First-principles data

With rev-vdW-DF2, we obtain for adsorbed HCOOH on Mo(321) with preadsorbed CH2CHCH2 at 2.7 per nm² (1.11 nm² cell) (remark: this method missed its lab check on clean surfaces) an adsorption energy (negative if bound) of -1.63 eV and a change in adsorption energy from the clean surface (positive if weaker) of 0.13 eV.

With r2SCAN+rVV10, we obtain for an MFM capacitor at V = 0 (film: Pca21 HfO2 (001), both electrodes: TiN (111) with Ti termination) (8 cation planes thick, rock-salt TiN strained to fit the film, abrupt single-domain model, polarization counted from cubic fluorite, with 1/2 O removed for each outermost cation at its top interface, polarized toward the top interface, planes counted from the interface that the polarization points away from) (remark: not checked against measurements) a mean cation Bader charge in cation plane 1 of 2.16 e, a mean cation Bader charge in cation plane 2 of 2.65 e, a mean cation Bader charge in cation plane 3 of 2.66 e, a mean cation Bader charge in cation plane 4 of 2.66 e, a mean cation Bader charge in cation plane 5 of 2.66 e and a mean cation Bader charge in cation plane 6 of 2.65 e.

Calculations on an N atom (in C9H24N3Zr; bonded to 2 C and Zr; accepting an H bond from O; one of 3 alike) of the adsorbed product of the step O-H* + Zr(NEtMe)4 → O-Zr(NEtMe)3* + HNEtMe on α-Al2O3 (0001) (hydroxylated, bridging OH: 15.3 nm⁻²) (coverage 0.73 per nm²) with r2SCAN+rVV10 (remark: the product may have lower forms) yield a shortest bond length N-C of 1.45 Å, a longest bond length N-C of 1.46 Å, a bond length N-Zr of 2.13 Å, a hydrogen-bond length from H to its acceptor (accepted from O) of 2.11 Å and a height above the adsorbate-free surface's top heavy atom of 2.6 Å.

With transition-state theory on r2SCAN+rVV10, we obtain for one P atom on free-standing monolayer 1H-WS2 with two S vacancies, one in each face and as close as they can be (remark: not checked against measurements; bonds of the sheet break open; only between two bound sites, not for getting free; leaving the opening costs more; rough, by a factor of ten or more; no tunnelling) a log10 of the rate of crossing the barrier through the sheet in s⁻¹ (from where it lands, 25 °C) of -28.2, a log10 of the prefactor for crossing the barrier through the sheet in s⁻¹ (from where it lands, 25 °C) of 12.7, a log10 of the rate of crossing the barrier through the sheet in s⁻¹ (from where it lands, 400 °C) of -5.4 and a log10 of the prefactor for crossing the barrier through the sheet in s⁻¹ (from where it lands, 400 °C) of 12.8.

With rev-vdW-DF2, we obtain for CHOH adsorbate on Ni2Al3(10-11), Al-terminated a net Bader charge on the adsorbate of -1.51 e, a work function change on adsorption (one adsorbate per 1.21 nm²) of -0.13 eV and a highest harmonic wavenumber of the adsorbate of 3538 cm-1.

With HSE06 on r2SCAN geometries, we obtain for an O atom (neighbours Ga at 1.82 Å (which has 4 O), Ga at 1.87 Å (4 O), In at 2.27 Å (6 O); 2.66 Å from the defect) at an O vacancy (charge +2; the missing O was bonded to 2 Ga and 1 Zn; nearest metals Ga at 2.5 Å, Zn at 2.7 Å, Ga at 2.7 Å, Ga at 2.9 Å and Ga at 3.1 Å) in amorphous mixed oxide of indium, gallium and zinc in the atomic proportions 1:2:1 (remark: such values missed their lab check; a learned potential made the glass) a quadrupole coupling C_Q of ¹⁷O of 5.30 MHz and a field-gradient asymmetry η of 0.53.

Calculations on the protolytic ligand substitution of NbI5(g) with (CH3)2NNH2(g) that produces Nb(CH3N(CH3)NH)I4(g) and releases HI(g) with PW6B95-D3(BJ)//ωB97X-D3(BJ) (remark: the same calculation in ωB97M-V missed its lab check on activation energies; part of the path wasn't followed, so the barrier may be higher) yield an activation enthalpy at 298 K (from separated reactants, singlet path) of -6.9 kJ/mol.

Calculations on the bimolecular gas-phase abstraction step Br + SiH3N(CH3)2 → SiH3N(CH2)(CH3) + HBr with r2SCAN-D4//ωB97X-D3(BJ) yield a reaction enthalpy at 298 K of -0.2 kJ/mol.

With optB88-vdW//rev-vdW-DF2, we obtain for the reaction MoH2(Cp)* → MoH(Cp)* + H* on Mo/Si-terminated tetragonal MoSi2(110) (remark: the same calculation in rev-vdW-DF2 missed its lab check) an activation barrier from the adsorbed reactant of 0.38 eV.

Calculations on a vacancy of B beside O on N's site in free-standing monolayer h-BN with r2SCAN+rVV10 with spin–orbit coupling (remark: an unsure charge correction; such values missed their lab check) yield a transition level above valence band (-1/-2) of 5.79 eV and a transition level relative to the vacuum level (-1/-2) of -0.26 eV.

Calculations on a C atom (bonded to 3 H and C; one of 3 alike) of intact adsorbed tBuOH on (111) surface of iridium with 25% of its fcc hollows occupied by oxygen in a 2×2 superstructure (coverage 0.98 per nm²) with RPBE ΔSCF on r2SCAN+rVV10 geometries (remark: its lab check passed, but had no case like this; the hole is probably overscreened in this small cell) yield a core-level C 1s binding energy (from the Fermi level, calibrated to one measured line) of 284.55 eV.

With LAK on r2SCAN geometries, we obtain for an In atom (bonded to 5 O; 3.80 Å from the defect) at an O vacancy (charge +2; the missing O was bonded to 1 In and 2 Ga; nearest metals Ga at 2.4 Å, In at 2.5 Å, Ga at 2.5 Å, In at 3.1 Å and Ga at 3.6 Å) in amorphous indium-gallium oxide (1:2 In:Ga) (remark: such values missed their lab check, which had only other elements; a learned potential made the glass; includes a lasting rearrangement of the glass) a quadrupole coupling C_Q of ¹¹⁵In of -119 MHz.

Calculations on a surface Ti atom (bonded to 5 O, and to O of the adsorbate; 0.9 Å below the adsorbate-free surface's top heavy atom; one of 2 alike) beside intact adsorbed Mo(CO)6 on bare anatase-phase TiO2 (101) substrate (coverage 0.86 per nm²) with PBEsol ΔSCF on r2SCAN+rVV10 geometries (remark: its lab check passed, but had no case like this; less sure, as electrons probably drifted into a level that the hole pulls down; less sure for a transition metal in a compound) yield a core-level Ti 2p3/2 binding-energy shift (relative to the substrate's own line) of -0.11 eV.

Calculations on atomic S on the ferromagnetic Ni(100) surface (1.8 S atoms/nm², most stable site) with rev-vdW-DF2 yield a largest displacement of a host atom of 0.07 Å and a strain energy of the host lattice of 0.08 eV.

With PBEsol on HSE06 geometries, we obtain for a complex of substitutional lanthanum on the zirconium site and an oxygen-site vacancy in monoclinic ZrO2 in P2_1/c (charge 0, spin 1/2, on the O site with 3 Zr at a mean 2.09 Å, about C1 symmetry, nucleus: O with 4 Zr at 2.09 to 2.28 Å, 2.09 Å from the atom with the most spin) an isotropic ¹⁷O hyperfine coupling a of -5.95 MHz, an axial ¹⁷O hyperfine coupling b (A∥ = a + 2b) of -1.56 MHz, a quadrupole coupling eQVzz/h of ¹⁷O of -0.76 MHz and a net spin on the atom (in its Voronoi cell) of 0.011 electrons.

With G0W0@ωB97X-D3(BJ)//ωB97X-D3(BJ), we obtain for gaseous SbBr3 (name: antimony tribromide) (remark: not checked against measurements) a binding energy of occupied level 2 (counted from the highest, with levels of like energy grouped) of 10.7 eV, a binding energy of occupied level 3 (counted from the highest, with levels of like energy grouped) of 11.4 eV, a binding energy of occupied level 4 (counted from the highest, with levels of like energy grouped) of 12.4 eV, a binding energy of occupied level 5 (counted from the highest, with levels of like energy grouped) of 13.2 eV, a binding energy of occupied level 6 (counted from the highest, with levels of like energy grouped) of 18.1 eV and a binding energy of occupied level 7 (counted from the highest, with levels of like energy grouped) of 24.1 eV.

With r2SCAN+rVV10, we obtain for one He atom in GeO2 in the amorphous state (at one cell's bottleneck, in a ring of 6 Ge and 6 O atoms, centred 2.1 Å from the nearest atom of the undisturbed glass, closest contact He to O 2.43 Å) (remark: not checked against measurements; a learned potential made the glass) a barrier to permeation (highest point of the easiest path through the glass, relative to the free gas) of 0.17 eV, a barrier to diffusion (highest point of the easiest path through the glass, relative to the lowest site) of 0.21 eV and a zero-point correction to the barrier to permeation of 0.04 eV.

With DFT (LDA), we obtain for polar orthorhombic (Pca21) Hf0.5Zr0.5O2 with Sr on 3.12% of the cation sites and compensating vacancies on 1.56% of the O sites ((111) film at -1% biaxial strain, one quasi-random Zr16Hf15SrO63 cell, uniform polarization reversal with the polar and spacer layers swapping roles) (remark: not checked against measurements) a switching barrier of 53.4 meV per formula unit, an energy of the reversed state relative to the start, with the dopants left in place of 28.1 meV per formula unit and a spontaneous polarization (half the charge switched along c) of 53.2 μC/cm².

With r2SCAN+rVV10, we obtain for one triplet O2 molecule in TiSi2O6 in the amorphous state (at one cell's bottleneck, in a ring of 3 Ti, 4 Si and 7 O atoms, centred 1.98 Å from the nearest atom of the undisturbed glass, closest contact O to O 2.39 Å) (remark: a learned potential made the glass; the search can miss sites where the gas takes an electron or reacts) a length of the hop over the barrier of 5.0 Å, a largest net move of an atom of the glass in the hop over the barrier of 0.2 Å, a barrier of that single hop from its shallower side (at coarser settings) of 0.60 eV and a barrier of that single hop from its deeper side (at coarser settings) of 0.79 eV.

Calculations on the reaction Rh(MeCp)(chd)* → Rh(MeCp)* + chd* on Rh(111) precovered with 7.6 CO per nm² (1.57 nm² cell, chd: 1,3-cyclohexadiene) with harmonic transition-state theory on optB88-vdW//rev-vdW-DF2 (remark: the same calculation in rev-vdW-DF2 missed its lab check on clean surfaces' barriers; the barrier may be too high, as the path starts above the reactants' lowest state; may be too fast, as any rise to the separated fragments isn't counted) yield a log10 of the forward rate constant in s⁻¹ (200 °C) of 0.5, a log10 of the forward rate constant in s⁻¹ (300 °C) of 2.5 and a log10 of the forward rate constant in s⁻¹ (400 °C) of 4.0.

With r2SCAN ΔSCF on r2SCAN+rVV10 geometries, we obtain for a C atom (in C9H17N2Zr; bonded to H, 2 C and Zr; one of 5 alike) of the adsorbed product of the step O-H* + ZrCp(NMe2)3 → O-Zr(C5H5)(NMe2)2* + HNMe2 on hydroxylated monoclinic HfO2(-111), with 2.3 terminal OH and 2.3 bridging OH per nm² (coverage 0.76 per nm²) (remark: not checked against measurements; the product may have lower forms) a core-level C 1s binding-energy shift (relative to C bonded to H, 2 C and Zr in gaseous ZrCp(NMe2)3) of -0.21 eV, an initial-state part of the C 1s shift (relative to C bonded to H, 2 C and Zr in gaseous ZrCp(NMe2)3) of 0.62 eV and a final-state (screening) part of the C 1s shift (relative to C bonded to H, 2 C and Zr in gaseous ZrCp(NMe2)3) of -0.83 eV.

With PW6B95-D3(BJ)//ωB97X-D3(BJ), we obtain for the gas-phase ligand exchange WH3(O)Cl + BH3 → WH4(O) + BH2Cl (remark: not checked against measurements) a reaction enthalpy at 298 K of 95.0 kJ/mol.

With PBEsol ΔSCF on r2SCAN+rVV10 geometries, we obtain for a Cl atom (in AlCl; bonded to Al; accepting an H bond from O) of the adsorbed product of the step O-H* + O-AlCl2* → (O)2AlCl* + HCl (earlier: AlCl3 monomer binds at O-H and loses Cl as HCl) on amorphous InGaZnO4 with 6.9 OH per nm² (coverage 0.86 per nm²) (remark: its lab check passed, but had no case like this; one small patch, and a learned potential made the glass; the surface is metastable, as it has a lower form; the product may have lower forms) a core-level Cl 2p3/2 binding energy (from the vacuum level of the adsorbate-free surface, calibrated to one measured line) of 203.44 eV.

Calculations on an O atom (neighbours Zn at 1.92 Å (which has 4 O), Ga at 1.96 Å (5 O), Zn at 2.05 Å (4 O), Zn at 2.11 Å (4 O)) in amorphous Ga-Zn oxide (Ga:Zn = 1:5) (defect-free, quenched sample 6, 1 eV broadening, energy scale calibrated to ZnO's measured peak) with LAK with a full core hole on r2SCAN geometries (remark: not checked against measurements; a learned potential made the glass) yield a peak cross-section of the O K-edge absorption (1st of 4 peaks) of 1.02 Mb, a peak cross-section of the O K-edge absorption (2nd of 4 peaks) of 0.77 Mb, a peak cross-section of the O K-edge absorption (3rd of 4 peaks) of 0.31 Mb and a peak cross-section of the O K-edge absorption (4th of 4 peaks) of 0.42 Mb.